{"formula": "SiO₂(101) (α-cristobalite, 4.9 single silanols/nm²)", "case": "band of the Si-O stretch of O bonded to Ru and Si (one mode per cell) at the reacting site after the step O-Ru(C5H5)* + H2O → O-Ru(OH)* + CpH (earlier: RuCp2 binds at O-H and loses Cp as CpH), 1.6 nm² cell", "xc": "DFT (PBEsol)", "remark": "such values missed their lab check in r2SCAN+rVV10; the product may have lower forms", "harmonic frequency [cm⁻¹]": 956}